formula & space group & case & functional & remark & result \\
\hline
infinite-layer CaCoO$_2$ & P4/mmm, tetragonal & 4 GPa & SevenNet-l3i5 (machine-learned potential) & - & atomic volume 11.7 Å3/atom \\
Fe$_4$CoNi$_2$ & Fmm2, orthorhombic & ε$_{biax}$ = +1% in the (001) plane & PBEsol & - & magnetic moment per atom 1.84 μ_B/atom \\
Pb4AtI7 & Cm & - & HSE06 & - & computed energy gap 2.83 eV \\
ordered HfS$_{0.2}$SeTe$_{0.8}$ & P3m1, trigonal & - & r2SCAN & doubtful: it includes the strain energy of another functional's geometry & E$_f$ -1.34 eV/atom \\
Sc$_4$PtNi$_2$Al & R$\bar{3}$m, rhombohedral & - & HSE12s & - & DOS near E$_F$ (about ±0.2 eV) 0.500 states/eV per atom \\
CuAlF4 & P-43m & - & LDA & - & softest optical mode frequency at q = 0 (negative if unstable) 67.10 cm-1 \\
Au$_3$PSe$_4$ & Pmn2$_1$, orthorhombic & - & HSE06 & - & electron effective mass 0.36 mₑ \\
Ti$_4$Mn$_3$Ru & Pmmm, orthorhombic & ε$_{biax}$ = -1.6% in the (001) plane & r2SCAN & doubtful & DOS near E$_F$ (about ±0.2 eV) 0.691 states/eV per atom; spin polarization near the Fermi level -68.12 %; highest spin magnetic moment among all atomic sites 1.483 μ_B \\
double perovskite strontium copper tellurate & - & - & LDA & doubtful: it includes the strain energy of another functional's geometry & E$_f$ -2.18 eV/atom \\
KAsHf2O6 & Amm2 & - & GLLB-SC & - & electron effective mass 1.98 mₑ \\
C$_{18}$H$_{12}$P$_4$ & P$\bar{1}$, triclinic & 1 GPa & rVV10 & - & atomic volume 11.6 Å3/atom \\
rock-salt magnesium sulfide & - & - & HISS & doubtful: it includes the strain energy of another functional's geometry & relative energy vs. the sphalerite-type polymorph -22.06 meV atom⁻¹ \\